Calculated properties

polar orthorhombic (Pca21) Hf0.5Zr0.5O2 with Al on 6.25% of the cation sites and Ta on 6.25% of the cation sites, stress-free, one quasi-random Hf14Zr14Al2Ta2O64 cell | r2SCAN+rVV10 (remark: not checked against measurements) | a 5.252 Å | cell length b 4.998 Å | c-axis length 5.038 Å
bare Cu(111), O atom (bonded to H and C) of intact adsorbed ethylene glycol, coverage 1.14 per nm² | PBEsol ΔSCF on r2SCAN+rVV10 geometries | Fermi-referenced O 1s XPS binding energy calibrated to a single measured peak 532.50 eV
decomposition of adsorbed SiH₂N(C(CH₃)(NCH₃))(CH₃) to adsorbed N,N'-dimethylacetamidinate and adsorbed SiH₂ over Ni(111), Me-amd: N,N'-dimethylacetamidinate | optB88-vdW//rev-vdW-DF2 (remark: the same calculation in rev-vdW-DF2 missed its lab check) | activation barrier relative to the adsorbed reactant 0.33 eV
cyclo[CH₂CH₂CHCHCH₂CHCHCH]* → cyclo[CH₂CHCHCHCH₂CHCHCH]* + H* on Si-terminated PtSi(011) (b < a < c) | harmonic transition-state theory on rev-vdW-DF2 (remark: this method missed its lab check on barriers) | lg(k_rev/s⁻¹) at 300 °C, site-normalised, unit coverages 3.2
gas-phase dissociative ionization e⁻ + PHMe → PH + CH3⁺ + 2 e⁻ | PBE0-D3(BJ)//ωB97X-D3(BJ) (remark: not checked against measurements) | thermochemical onset at 0 K 12.86 eV
hydroxylated monoclinic ZrO₂(1̄11) facet bearing 4.5 bridging OH groups per square nanometer, reaction [C4H9S]* + Hf(NMe2)4 → NMe2* + [C4H9S]Hf(NMe2)3 (Hf(NMe2)4 = tetrakis(dimethylamido)hafnium) at a full inhibitor layer of butanethiol (bound by BuSH + OH* → C4H9S* + H2O; 3.0 per nm²), 1.33 nm² cell, gas at 10 Pa | transition-state theory on HSE06-D3(BJ)//r2SCAN+rVV10 (remark: not checked against measurements; no saddle was found; the products lie above the transition state; with estimated vibrations) | log10 of the reaction probability per surface collision at 250 °C -8.4
Ta(HF)NF adsorbed on N-terminated ε-TaN(10-11) | rev-vdW-DF2 (remark: this method missed its lab check) | E_form using solid Ta and HF, NH₃ and H₂ gases as references -3.68 eV
hydroxylated α-Al₂O₃(0001) slab bearing 15.3 bridging OH per square nanometer of surface, band of the bend of OH bonded to two Al (the highest in wavenumber of 3 such; 8 modes per cell) at the reacting site before the step O-H* + HfI4 → O-HfI3* + HI, 1.4 nm² cell | rev-vdW-DF2 (remark: such values missed their lab check in r2SCAN+rVV10) | intensity-weighted mean harmonic frequency 908 cm-1
the Σ19 (116)[1-10] symmetric tilt grain boundary in CsCl-type IrAl | DFT-r2SCAN (remark: not checked against measurements) | work of separation per unit area 4.13 J/m²
isolated neutral Ru–Tl atom pair, lowest electronic state found, relative to the separate atoms | scalar-relativistic MP2 (remark: not checked against measurements; lacks spin-orbit coupling, which matters here; less sure, as one determinant describes the pair poorly) | potential energy of interaction with the atoms 1.5 Å apart 33.43 eV | potential energy of interaction with the atoms 1.6 Å apart 20.66 eV
CsCl-type RhAl | r2SCAN + spin-orbit coupling (remark: not checked against measurements) | (ħω_p)² 24.3 eV²
diffusion of the Ru self-interstitial along the Σ3 (111)[1-10] symmetric tilt grain boundary in CsCl-type RuAl | RPBE (remark: not checked against measurements) | diffusion barrier along [11̄0] 1.88 eV | diffusion barrier along [112̄] 1.88 eV | lowest-direction migration energy relative to bulk 1.82 eV | migration barrier in the easiest direction minus the bulk's, plus the segregation energy -2.10 eV
monolayer MoS2, after replacing 11.5 S per nm² by Cl, reaction S(surface) + HCl(g) + 1/2 H2(g) → Cl(surface) + H2S(g), 1.40 nm² cell | rev-vdW-DF2//r2SCAN+rVV10 (remark: not checked against measurements) | mean energy of reaction for building up this coverage from zero 1.15 eV | interval-averaged reaction energy (coverage from 8.6/nm² to the current coverage) 0.68 eV
transfer of one hydrogen atom from H₂O* to the surface, leaving OH*, on Mo(110) initially covered with 2.3 Cp rings/nm², 1.75 nm² cell | harmonic transition-state theory on r2SCAN+rVV10//rev-vdW-DF2 (remark: the same calculation in rev-vdW-DF2 missed its lab check on clean surfaces' barriers; any barrier to entering the layer is left out) | base-10 logarithm of the reaction probability per incident gas molecule at 300 °C, if not blocked by the layer 0.0
slab model of the monoclinic HfO₂ (010) surface (P21/c, free-standing, 6 cation layers), with 1 × (3 O replaced by 2 N) on each face per 26 Å² cell | LDA on r2SCAN+rVV10 geometries (remark: not checked against measurements) | surface energy γ (mean of both faces, relative to the crystal and free NH3 and H2O at 0 K) 5.41 J/m² | energy above the monoclinic bulk (space group P21/c), with NH₃ and H₂O referenced to the free molecules at 0 K 1481.6 meV per cation | substitution energy relative to the bare film per 3 O replaced with 2 N, with NH₃ as reactant and H₂O as product (negative if favourable) 6.040 eV | size of the vacuum-level shift from one face to the other 0.00 eV
LaIrAs (I4₁md), r2SCAN structure | DFT-PBEsol | ballistic conductance per unit area across the (001) plane 0.282 ×10¹⁵ S/m² | ballistic conductance per unit area across the (100) plane 0.327 ×10¹⁵ S/m² | ballistic conductance per unit area across the (110) plane 0.385 ×10¹⁵ S/m² | ballistic conductance per unit area across the (101) plane 0.338 ×10¹⁵ S/m² | ballistic conductance per unit area across the (111) plane 0.386 ×10¹⁵ S/m²